The etch step (*Ge)(*Si)GeF2 + HF(g) → (*Ge)GeF3 + *SiH (HF breaking the Ge-Si back bond; once the site has reacted with 1 F2) on F-terminated Si0.5Ge0.5(100)-(2×1) with one F per dimer atom (at the Ge that starts bonded to F at 1.72, F at 1.78, Si at 2.40 and Ge at 2.43 Å, whose 2.40 Å bond breaks, 1.22 nm² cell) was studied in HSE06-D3(BJ)//r2SCAN+rVV10 with a ωB97M-V cluster correction (remark: not checked against measurements; one random arrangement of the alloy), where its adsorption energy before reaction (negative if bound) equals -0.47 eV and its reaction energy (from the separated reactants to the product) equals -0.21 eV.
The reaction O-AlMeCl* + H2O2 → O-AlCl(OOH)* + CH4 (co-reactant's ligand exchange; following O-H* + AlMe2Cl → O-AlMeCl* + CH4; the grafted Al is bonded to one O and one OH of the surface) on α-cristobalite SiO2(101) slab with 4.9 single Si–OH groups per square nanometer of surface (1.63 nm² cell) was studied in RPBE//r2SCAN+rVV10 (remark: not checked against measurements), where its adsorption energy before reaction (negative if bound) equals -0.37 eV, its reaction energy (from the separated reactants to the separated products) equals -1.34 eV, its reaction energy (from the separated reactants to the separated products, at the best site found) equals -1.43 eV, its reaction energy (from the separated reactants to the adsorbed products, before desorption) equals -1.20 eV and its desorption energy of the gaseous product equals -0.14 eV.
Within rev-vdW-DF2//r2SCAN+rVV10, the reaction S-H* + ZnEt2 → S-ZnEt* + C2H6 (first ligand exchange) on zinc-blende-structure ZnS(110) with one H2S on each top Zn, two intact for every one split into SH and H (1.22 nm² cell) (remark: not checked against measurements; the reference surface relaxed to a lower form) is found to have an adsorption energy before reaction (negative if bound) of -0.58 eV, a reaction energy (from the separated reactants to the separated products) of -1.91 eV, a reaction energy (from the separated reactants to the separated products, at the best site found) of -2.28 eV, a reaction energy (from the separated reactants to the adsorbed products, before desorption) of -2.16 eV and a desorption energy of the gaseous product of 0.25 eV.
Within r2SCAN+rVV10, the etch step (*N)SiF3 + CHF3(g) → *N(CHF2) + SiF4(g) (CHF3 breaking the last Si-N back bond; once the site has reacted with 2 HF) on amorphous Si3N4 with 4.3 F and 4.3 NH per nm² (at the Si that starts bonded to F at 1.57, F at 1.58, F at 1.58 and N at 1.67 Å, whose 1.67 Å bond breaks, 1.16 nm² cell) (remark: not checked against measurements; one patch of a glass that a learned potential made; one site of one small amorphous model; the surface is metastable, as it has a lower form) is found to have an adsorption energy before reaction (negative if bound) of -0.43 eV.
Within HSE06-D3(BJ)//r2SCAN+rVV10, the etch step Br2(g) → Br (on a further Ge) + Br (on the site's own Ge), with the surface's Ge-Ge and Ge-Ge (the named bond) parted (the first reaction of Br2 near the Ge-Ge back bond of (*Ge)2GeBr2; once the site has reacted with 1 HBr) on H-terminated Ge(111) with one H per top-layer Ge atom (1.25 nm² cell) (remark: not checked against measurements) is found to have an adsorption energy before reaction (negative if bound) of -0.51 eV and a reaction energy (from the separated reactants to the product) of -0.05 eV.
Within HSE06-D3(BJ)//r2SCAN+rVV10, the etch step *Ge + *OH + HCl(g) → *Ge-Cl + H2O(g) (HCl turning OH into H2O; once the site has reacted with 1 HCl) on bare (110) surface of rutile GeO2 (1.07 nm² cell) (remark: not checked against measurements; sensitive to the slab's thickness) is found to have an adsorption energy before reaction (negative if bound) of -0.55 eV, a reaction energy (from the separated reactants to the separated products) of 1.43 eV, a reaction energy (from the separated reactants to the separated products, at the best site found) of 0.50 eV and a reaction energy (from the separated reactants to the adsorbed products, before desorption) of -0.64 eV.
Within r2SCAN+rVV10, the ligand transfer F* + ZrCl4 → Cl* + ZrFCl3, which hands Cl to a top La atom (originally bonded to 9 F) on (0001) LaF3 (1.33 nm² cell) (remark: not checked against measurements) is found to have an adsorption energy before reaction (negative if bound) of -2.12 eV, a reaction energy (from the separated reactants to the separated products) of -0.35 eV, a reaction energy (from the separated reactants to the adsorbed products, before desorption) of -2.09 eV and a desorption energy of the gaseous product of 1.75 eV.
The reaction O-H* + VO(OiPr)3 → O-VO(OiPr)2* + iPrOH (first ligand exchange) on hydroxylated HfO2 (monoclinic) (-111), 2.3 terminal + 2.3 bridging OH/nm^2 (1.31 nm² cell) was studied in HSE06-D3(BJ)//r2SCAN+rVV10 (remark: not checked against measurements), where its adsorption energy before reaction (negative if bound) equals -2.78 eV, its reaction energy (from the separated reactants to the separated products) equals -2.63 eV and its reaction energy (from the separated reactants to the adsorbed products, before desorption) equals -2.26 eV.
Within HSE06-D3(BJ)//r2SCAN+rVV10, the etch step *GaCl2 + HCl(g) → *GaCl2-Cl + H (on 1 P), where Cl is shared with Ga (HCl splitting its H-Cl bond; once the site has reacted with 2 HCl) on GaP (110) surface, no adsorbates (1.25 nm² cell) (remark: not checked against measurements) is found to have an adsorption energy before reaction (negative if bound) of -0.69 eV and a reaction energy (from the separated reactants to the product) of -0.92 eV.
The reaction SiHCl3(g) → SiHCl2* + Cl* (dissociative adsorption) at two top atoms that face each other across a trough (bare Si and bare Si) on otherwise H-terminated Si(110) (1.25 nm² cell) was studied in HSE06-D3(BJ)//r2SCAN+rVV10 (remark: not checked against measurements), where its adsorption energy before reaction (negative if bound) equals -0.45 eV and its reaction energy (from the separated reactants to the product) equals -2.43 eV.
The reaction AlCH3(g) + H* → AlH(CH3)* (insertion in a surface bond) at a surface In atom on hydrogen-covered InN(0001) (H on three top atoms in four, 1.30 nm² cell) was studied in HSE06-D3(BJ)//r2SCAN+rVV10 (remark: not checked against measurements; a carrier lies partly on the slab's underside; its electronic state is in doubt), where its adsorption energy before reaction (negative if bound) equals -2.65 eV.
The reaction O-Al(OMe)2* + H2O → O-Al(OH)(OMe)* + MeOH (co-reactant's ligand exchange; following O-H* + Al(OMe)3 → O-Al(OMe)2* + MeOH; the grafted Al is bonded to one O and two OH of the surface) on hydroxylated α-Al2O3(0001), with 15.3 bridging OH per nm² (1.37 nm² cell) was studied in rev-vdW-DF2//r2SCAN+rVV10 (remark: not checked against measurements), where its adsorption energy before reaction (negative if bound) equals -0.68 eV, its reaction energy (from the separated reactants to the separated products) equals 0.07 eV, its reaction energy (from the separated reactants to the separated products, at the best site found) equals -0.03 eV, its reaction energy (from the separated reactants to the adsorbed products, before desorption) equals -0.37 eV and its desorption energy of the gaseous product equals 0.44 eV.
Within r2SCAN+rVV10, the reaction WF6 → WF5* + F* (dissociative adsorption) on bare GaN(10-10) (0.99 nm² cell) (remark: not checked against measurements) is found to have an adsorption energy before reaction (negative if bound) of -2.60 eV and a reaction energy (from the separated reactants to the product) of -2.49 eV.
Within RPBE//r2SCAN+rVV10, the reaction CCl4(g) → CCl3* + Cl* (dissociative adsorption; CCl3 goes to the As atom and Cl to the Ga atom) at a threefold atom at the trench's edge and the dimer atom that it bears (bare Ga and bare As) on adsorbate-free GaAs(001)-β2(2×4) (2.55 nm² cell) (remark: not checked against measurements; a carrier lies partly on the slab's underside) is found to have an adsorption energy before reaction (negative if bound) of 0.28 eV and a reaction energy (from the separated reactants to the product) of -1.12 eV.
The etch step HBr(g) → Br (on 1 Zr) + H (on 1 O), with the surface's Zr-F and Zr-F formed, and O-Zr and Zr-F parted (HBr splitting its H-Br bond, starting over Zr and O) on fluorinated monoclinic ZrO2(-111), with 18.0 F per nm² (1.33 nm² cell) was studied in RPBE//r2SCAN+rVV10 (remark: not checked against measurements; the surface is metastable, as it has a lower form), where its adsorption energy before reaction (negative if bound) equals 0.25 eV and its reaction energy (from the separated reactants to the product) equals 1.46 eV.
The reaction SiHCl3(g) → SiHCl2* + Cl* (dissociative adsorption) at the two atoms of one dimer (bare Si and bare Si) on otherwise H-covered 3C-SiC(001)-2×1 (1.52 nm² cell) was studied in HSE06-D3(BJ)//r2SCAN+rVV10 (remark: not checked against measurements), where its adsorption energy before reaction (negative if bound) equals -0.77 eV and its reaction energy (from the separated reactants to the product) equals -3.38 eV.